Calculated properties

formula, space group, case, method, remark, ΔEf [eV per atom], expt.
ordered Ta0.5Nb0.5W3, P4/mmm, -, DFT-LDA, doubtful: it includes the strain energy of another functional's geometry, -0.1, -
ordered In0.5Al0.5P, P-4m2, -, MACE-MPA-0 (machine-learned potential), -, -0.4, -
La10Ag8ZnPt, I4/mmm, -, r2SCAN+SOC, doubtful: it includes the strain energy of another functional's geometry, -0.4, -
Zr2Pt3S5Se5, P3m1, -, r2SCAN+D3(BJ), -, -1.0, -
SnGeTe3, P-31m, -, MS2, doubtful: it includes the strain energy of another functional's geometry, -0.1, -
EuNiCu2, R3m, -, HSE06 hybrid DFT, doubtful: it includes the strain energy of another functional's geometry, 0.0, -
PdCu6Ge, P-6m2, -, SCAN, doubtful: it includes the strain energy of another functional's geometry, -0.1, -
PtCo2GeSi2, Amm2, -, PET-OMat-S (machine-learned potential), -, -0.3, -
La2FeIr4Pb3, P-4m2, -, r2SCAN meta-GGA, -, -0.2, -
HfAu4Cd, C2/m, -, HSE06 hybrid DFT, -, -0.4, -
YPdAl5, P4/mmm, -, HSE06 hybrid DFT, -, -0.6, -
ordered CsMgZn3As1.5P1.5, C2, "C2 chemical order, 73% hetero-pairs", HSE06 hybrid DFT, -, -0.5, -
Pb2Bi2S5, P3m1, "P3m1 chemical order, 21% hetero-pairs", rev-vdW-DF2, -, -0.5, -
BaB6, Pm-3m, -, r2SCAN meta-GGA, -, -0.5, formation enthalpy = -79.6 kcal/mol (298 K)
NaCu2VS4, P-42m, -, DFT-LDA, doubtful: it includes the strain energy of another functional's geometry, -0.8, -
Fe2AlS2, I4/mmm, -, PET-OMat-S (machine-learned potential), -, -0.2, -
MnCo5Sb, P4/mmm, -, MACE-MPA-0 (machine-learned potential), -, 0.1, -
Hf3Pd4Si4, Immm, -, OFR2, doubtful: it includes the strain energy of another functional's geometry, -0.8, -
ScB4N5, Imm2, -, DFT-LDA, -, -1.3, -
C6H12N4O8Sn, P-1, -, PBEsol+D3(BJ), doubtful: it includes the strain energy of another functional's geometry, -0.4, -
HgGa2Te2Se2, P1, -, DFT (PBEsol), -, -0.4, -
EuOsGa3, Pm-3m, -, PBE+U, -, -0.3, -
Ta3MoN2, P-3m1, P-3m1 order with 25% unlike pairs, PET-OMAD-S (machine-learned potential), -, -0.8, -
ZnPbSSe, R3m, -, DFT (PBEsol), -, -0.5, -
ordered Ta0.25Nb0.75S1.25Te0.75, P3m1, -, SevenNet-l3i5 (machine-learned potential), doubtful: it includes the strain energy of another functional's geometry, -0.8, -
Pb2SnMgTe4, R-3m, -, OFR2, doubtful: it includes the strain energy of another functional's geometry, -0.5, -
Ni5Al3, Cmmm, -, r2SCAN meta-GGA, -, -0.6, -
La6BiSbO6, Cm, -, r2SCAN meta-GGA, -, -3.1, -
TaW2Rh, Fm-3m, -, RPA@PBEsol, doubtful: it includes the strain energy of another functional's geometry, 0.2, -
RhPtAgAl, F-43m, -, DFT-LDA, -, -0.3, -
Al3RhCo4Ir4, P2/m, -, HSE06 hybrid DFT, doubtful: it includes the strain energy of another functional's geometry, -0.6, -
Nb2WMoCo8, P3m1, -, HSE06 hybrid DFT, "doubtful: a missing or small moment may come from starting with too little spin, or none", 0.5, -